Simulation summary

| formula | space group | system | theory | result |
|---|---|---|---|---|
| orthorhombic CdPb3S2Se2 | Pmm2, no. 25 | constrained to the MgPb3S2Se2 lattice | r²SCAN | average nearest-neighbor distance 2.901 angstrom; ⟨d⟩ from the Cd site to its 6 NNs 2.884 angstrom |
| LiRh2Al | Fm-3m | on the lattice of MnRh2Al | r²SCAN | average nearest-neighbor distance 2.602 angstrom; ⟨d⟩ from the Li site to its 8 NNs 2.602 angstrom |
| tetragonal NbAuAl2 | P4/mmm, no. 123 | (100) in-plane biaxial strain of +2%, no out-of-plane cell relaxation | r²SCAN | average nearest-neighbor distance 2.821 angstrom; minimum first-shell coordination distance d_min of Al 2.821 angstrom; longest Al bond length in the first coordination shell 2.956 angstrom |
| tetragonal Ti4Fe | I4/m, no. 87 | (001) in-plane biaxial strain of +1.6%, no out-of-plane cell relaxation | r²SCAN | average nearest-neighbor distance 2.569 angstrom; minimum first-shell coordination distance d_min of Ti 2.569 angstrom; longest Ti bond length in the first coordination shell 3.000 angstrom |
| tetragonal K2TlTaSe4 | I-42m, no. 121 | constrained to the Rb2TlTaSe4 lattice | r²SCAN | average nearest-neighbor distance 2.764 angstrom; ⟨d⟩ from the K site to its 4 NNs 3.424 angstrom |
| cubic CaAgRhH6 | F-43m, no. 216 | uniaxially strained by +1.5% along [001], zero transverse strain | r²SCAN | average nearest-neighbor distance 1.837 angstrom; minimum first-shell coordination distance d_min of Rh 1.652 angstrom; longest Rh bond length in the first coordination shell 1.654 angstrom |
| cubic Mg3ZrAu4 | Im-3m, no. 229 | constrained to the Mg3ZrIr4 lattice | r²SCAN | average nearest-neighbor distance 2.719 angstrom; ⟨d⟩ from the Au site to its 8 NNs 2.719 angstrom |
| tetragonal HfZrGe2O8 | I-4m2, no. 119 | (100) in-plane biaxial strain of +3%, no out-of-plane cell relaxation | r²SCAN | average nearest-neighbor distance 1.831 angstrom; minimum first-shell coordination distance d_min of Zr 2.136 angstrom; longest Zr bond length in the first coordination shell 2.388 angstrom |
| orthorhombic Ti2Rh2Co3Ni | Fmmm, no. 69 | uniaxially strained by +2.4% along [001], zero transverse strain | r²SCAN | average nearest-neighbor distance 2.569 angstrom; minimum first-shell coordination distance d_min of Co 2.569 angstrom; longest Co bond length in the first coordination shell 2.626 angstrom |
| Ba4S3O | C2/m | on the lattice of Ra4S3O | r²SCAN | average nearest-neighbor distance 3.091 angstrom; ⟨d⟩ from the Ba site to its 6 NNs 3.187 angstrom |
| orthorhombic Na2Pd3O4 | Immm, no. 71 | uniaxially strained by +2% along [001], zero transverse strain | HSE | average nearest-neighbor distance 2.105 angstrom; minimum first-shell coordination distance d_min of Na 2.358 angstrom; longest Na bond length in the first coordination shell 2.358 angstrom |
| hexagonal Mo4InC2As | P-6m2, no. 187 | constrained to the V4InC2As lattice | r²SCAN | average nearest-neighbor distance 2.218 angstrom; ⟨d⟩ from the Mo site to its 3 NNs 2.074 angstrom |
| orthorhombic Ta6NiPt3 | Amm2, no. 38 | (100) in-plane biaxial strain of +1.5%, no out-of-plane cell relaxation | GGA-PBEsol | average nearest-neighbor distance 2.714 angstrom; minimum first-shell coordination distance d_min of Pt 2.662 angstrom; longest Pt bond length in the first coordination shell 3.314 angstrom |
| trigonal Na2CdSTe | P3m1, no. 156 | shear strain of +3.38% between the [1-100] and [0001] directions | HSE | average nearest-neighbor distance 2.731 angstrom; minimum first-shell coordination distance d_min of S 2.540 angstrom; longest S bond length in the first coordination shell 3.046 angstrom |
| trigonal Ru3CuAl2 | P3m1, no. 156 | constrained to the Ag3CuAl2 lattice | r²SCAN | average nearest-neighbor distance 2.638 angstrom; ⟨d⟩ from the Ru site to its 12 NNs 2.770 angstrom |
| MgPbSi2Sb4 | I-4 | on the lattice of MgCdSi2Sb4 | GGA-PBEsol | average nearest-neighbor distance 2.614 angstrom; ⟨d⟩ from the Pb site to its 4 NNs 2.971 angstrom |
| trigonal BiSCl | P3m1, no. 156 | constrained to the BiSBr lattice | HSE06+D3 | average nearest-neighbor distance 2.786 angstrom; ⟨d⟩ from the Cl site to its 3 NNs 2.918 angstrom |
| trigonal NbMoS3Se | P3m1, no. 156 | uniaxially strained by +1.5% along [11-20], zero transverse strain | r2SCAN+D3(BJ) | average nearest-neighbor distance 2.457 angstrom; minimum first-shell coordination distance d_min of Se 2.529 angstrom; longest Se bond length in the first coordination shell 2.539 angstrom |
| rhombohedral FeCo4 | R-3m, no. 166 | constrained to the IrCo4 lattice | r²SCAN | average nearest-neighbor distance 2.520 angstrom; ⟨d⟩ from the Fe site to its 12 NNs 2.577 angstrom |
| ZnLaPt2Al2 | P-3m1 | on the lattice of MgLaPt2Al2 | r²SCAN | average nearest-neighbor distance 2.711 angstrom; ⟨d⟩ from the Zn site to its 12 NNs 2.847 angstrom |
| orthorhombic Ba2Al3Sn | Pmm2, no. 25 | constrained to the Ba2Ga3Sn lattice | GGA-PBEsol | average nearest-neighbor distance 2.896 angstrom; ⟨d⟩ from the Al site to its 3 NNs 2.569 angstrom |
| orthorhombic ordered CsBr0.75I0.25 | Cmmm, no. 65 | constrained to the Fr4Br3I lattice | r²SCAN | average nearest-neighbor distance 3.755 angstrom; ⟨d⟩ from the Cs site to its 6 NNs 3.797 angstrom |
| cubic Pd3Al | Pm-3m, no. 221 | constrained to the Pd3In lattice | r²SCAN | average nearest-neighbor distance 2.828 angstrom; ⟨d⟩ from the Al site to its 12 NNs 2.828 angstrom |
| triclinic In2GaAlSb3As | P1, no. 1 | (001) in-plane biaxial strain of +2%, no out-of-plane cell relaxation | r²SCAN | average nearest-neighbor distance 2.633 angstrom; minimum first-shell coordination distance d_min of Al 2.515 angstrom; longest Al bond length in the first coordination shell 2.720 angstrom |
| cubic LiLuNiSn | F-43m, no. 216 | (001) in-plane biaxial strain of +2%, no out-of-plane cell relaxation | HSE | average nearest-neighbor distance 2.825 angstrom; minimum first-shell coordination distance d_min of Sn 2.825 angstrom; longest Sn bond length in the first coordination shell 2.825 angstrom |
| tetragonal Ti3Te2 | I4/mmm, no. 139 | constrained to the Hf3Te2 lattice | r2SCAN+D3(BJ) | average nearest-neighbor distance 2.826 angstrom; average Ti-site bond length (first coordination sphere) 3.126 angstrom |
| hexagonal SrMg5 | P6/mmm, no. 191 | constrained to the SrIn5 lattice | GGA-PBEsol | average nearest-neighbor distance 3.129 angstrom; average Mg-site bond length (first coordination sphere) 3.340 angstrom |
| monoclinic ordered Sc0.5Al0.5N | Cm, no. 8 | constrained to the GaAlN2 lattice | r²SCAN | average nearest-neighbor distance 1.873 angstrom; ⟨d⟩ from the Sc site to its 4 NNs 2.002 angstrom |
| tetragonal SrMgSb | I4/mmm, no. 139 | constrained to the CaMgSb lattice | r²SCAN | average nearest-neighbor distance 3.087 angstrom; ⟨d⟩ from the Sr site to its 9 NNs 3.368 angstrom |
| cubic V6PtCd | Pm-3, no. 200 | constrained to the V6PtIn lattice | r²SCAN | average nearest-neighbor distance 2.435 angstrom; ⟨d⟩ from the Cd site to its 12 NNs 2.735 angstrom |
| trigonal In4Al2PSb5 | P3m1, no. 156 | constrained to the Ga4Al2PSb5 lattice | r²SCAN | average nearest-neighbor distance 2.585 angstrom; ⟨d⟩ from the In site to its 4 NNs 2.660 angstrom |
| tetragonal HfZrIn | P4/nmm, no. 129 | (110) in-plane biaxial strain of -3.6%, no out-of-plane cell relaxation | r²SCAN | average nearest-neighbor distance 2.870 angstrom; minimum first-shell coordination distance d_min of Hf 2.870 angstrom; longest Hf bond length in the first coordination shell 3.266 angstrom |